Computed values

Calculations on SrCuBi [P6$_{3}$/mmc] with r2SCAN+rVV10 yield a shear modulus G of 33.8 GPa, a Young's modulus (Y) of 82.4 GPa, a Poisson coefficient of 0.22, a mass per unit volume of 7.34 g cm⁻³, a bulk modulus under hydrostatic loading of 46.1 GPa and a universal elastic anisotropy index of 0.34.

With DFT-r2SCAN, we obtain for AgGaAl$_{2}$ [P4/mmm] an optical absorption per unit volume of a small spherical particle in water between 400 and 700 nm of 4.3 μm²/μm³ and an optical absorption per unit volume of a small spherical particle in water between 700 and 1350 nm of 1.3 μm²/μm³.

Calculations on Sm$_{2}$Fe$_{12}$P$_{7}$ [P$\bar{6}$] with DFT-r2SCAN yield an average Bader charge of Sm of 1.49 e, an average Bader charge of Fe of 0.38 e and an average Bader charge of P of -1.08 e.

With DFT-HSE06, we obtain for C$_{13}$H$_{10}$CdFNO$_{5}$ [P$\bar{1}$] a calculated E$_{g}$ (direct) of 4.35 eV and a calculated band gap with SOC of 4.33 eV.

With DFT-r2SCAN, we obtain for BaTm$_{2}$NiO$_{5}$ [Immm] an average on-site plus induced spin moment μ$_{s}$ per Ni of 1.9 μ_B.

Calculations on stannite Cu$_{2}$FeSnS$_{4}$ with DFT-r2SCAN yield a shear modulus G of 29.4 GPa, a Young's modulus (Y) of 78.2 GPa, a Poisson coefficient of 0.33, a mass per unit volume of 4.53 g cm⁻³, a bulk modulus under hydrostatic loading of 76.3 GPa and a universal elastic anisotropy index of 1.1. As measured, Cu2FeSnS4 (I-42m) has a density of 4.5 g/cm³ (stannite).

Calculations on La5RhSn2 [Pbam] with DFT-r2SCAN yield a shortest La–Rh distance of 2.70 angstrom and a shortest La–Sn distance of 3.33 angstrom.

With DFT-r2SCAN, we obtain for Ta$_{2}$Ge [Pnma] an average Bader charge of Ta of 0.69 e and an average Bader charge of Ge of -1.37 e.

Calculations on C10H12F6O6 [P21] with r2SCAN+rVV10 yield a ΔE$_{hull}$ of 236 meV/atom, a cohesive energy (E$_{coh}$) of 4.60 eV atom⁻¹ and a mass per unit volume of 1.88 g cm⁻³.

With DFT-r2SCAN, we obtain for V$_{4}$Mo$_{2}$Cr$_{3}$ [P$\bar{3}$m1] a saturation magnetization of 0.045 T and a P(E$_{F}$) of -20 %.

With r2SCAN+rVV10, we obtain for C32H28Br2N8O2 [P-1] a ΔE$_{f}$ of 0.00 eV atom⁻¹.

Calculations on TlCu$_{2}$GaS$_{4}$ [I$\bar{4}$2m] with DFT-r2SCAN yield a ΔE$_{f}$ of -0.51 eV atom⁻¹.

Calculations on Sr2Au7Sb [P-4m2] with DFT-r2SCAN yield a real part of the dielectric constant at a wavelength of 633 nm of -7.6 and an imaginary part of the dielectric constant at a wavelength of 633 nm of 15.

With DFT-r2SCAN, we obtain for CePdIn [P$\bar{6}$2m] a Ce 5d partial density of states at the Fermi level per eV per Ce atom of 0.90, a Ce 4f partial density of states at the Fermi level per eV per Ce atom of 1.27, a Pd 4d partial density of states at the Fermi level per eV per Pd atom of 0.17, an In 5s partial density of states at the Fermi level per eV per In atom of 0.040 and an In 5p partial density of states at the Fermi level per eV per In atom of 0.81.

Calculations on SrMg2Zn2Si2 [R-3m] with DFT-r2SCAN yield a (ρλ)_max (worst transport axis) of 72.7 ×10⁻¹⁶ Ω m².

With DFT-r2SCAN, we obtain for Ti$_{2}$Ni$_{21}$B$_{6}$ [Fm$\bar{3}$m] a stiffness matrix element C$_{11}$ of 377 GPa, a stiffness matrix element C$_{12}$ of 185 GPa and a stiffness matrix element C$_{44}$ of 106 GPa.